DFT results

Compound; Symmetry; Case; Functional; Remark; Result
ZrHf3Se7Te; -; two-dimensional structure, +2.4% in-plane biaxial strain; GGA-PBEsol; -; conduction band minimum below the vacuum level 5.02 eV
Ba6CN2Te; P-6m2, no. 187; -; HSE; -; theoretical band gap 0.34 eV
Hg3Mg3Se5S; Cm, no. 8; under biaxial strain of +1.5% in the (001) plane, other dimensions fixed; GGA-PBE; doubtful: the gap is so narrow that the bands may be inverted; effective mass of electrons 0.04 m₀
RbSnBr3; Pm-3m; at 2 GPa; PW91; -; B0 28 GPa
Pb2TeO5; C2/c, no. 15; -; GGA-PBEsol; -; reciprocal of the direction-averaged inverse hole effective mass 1.404 m₀
L12 Ni3Fe; Pm-3m; -1.5% biaxial strain in the (001) plane; GGA-PBE; -; "ρ_calc 8.793 g/cm³; mean distance to the closest neighbouring atom 2.467 Å; minimum first-shell coordination distance d_min of Fe 2.467 Å; longest Fe bond length in the first coordination shell 2.506 Å; strain component in the direction normal to (001) 1.641 %"
VFe2Al; Fm-3m; -; GGA-PBEsol; -; B0 239 GPa
SnAuAg2; P3m1, no. 156; +1% (0001) biaxial strain; vdW-DF-cx; -; volume per atom 19.4 Å³ per atom
CsCl-type rubidium bromide; -; -; MACE-MPA-0 (machine-learned potential); -; energy difference ΔE vs. the rock salt (B1) structure 53.34 meV/atom
NbTaO5; P2_1/m, no. 11; -; PBE0@PBE; -; theoretical direct band gap 4.662 eV
VTa6C7; Immm, no. 71; -; PET-OMAD-S (machine-learned potential); -; "G_Hill 161.0 GPa; polycrystalline Young's modulus (Hill) 410.0 GPa; Poisson's ratio from the Hill-averaged bulk and shear moduli 0.274; polycrystalline longitudinal elastic wave velocity vl 6.169 km s⁻¹; S-wave velocity of the polycrystalline material 3.445 km s⁻¹; Debye temperature from elastic constants 518.6 K"
RbCaI3; Pnma; -; PBE0@PBE; -; theoretical band gap 5.41 eV
Cu2GeP2Cl2; Fmm2, no. 42; -; GGA-PBE; -; heat of formation -0.13 eV/atom
In4CuAg; I422, no. 97; +3% uniaxial deformation along [001]; r2SCAN+D3(BJ); -; volume per atom 20.6 Å³ per atom
Mn2YO4; R-3m, no. 166; -; GGA-PBE; -; volume per atom 12.9 Å³ per atom
CsS2O6; Fd-3m, no. 227; -; r2SCAN+D4; -; volume per atom 10.9 Å³ per atom